Computed values

DD-PBE0 on HSE06 geometries run on m-HfO2, substitutional Ag impurity at the Hf site, charge +2, spin 1/2, about C1 symmetry, nucleus: Hf with 7 O at 2.01 to 2.28 Å, 2.2 Å from the atom with the most spin, mean of 2 alike (remark: the isotropic part lacks core polarization) finished: A_iso(¹⁷⁷Hf) = -14.6 MHz, ¹⁷⁷Hf dipolar HFC A_dip (A∥ = A_iso + 2A_dip) = 0.75 MHz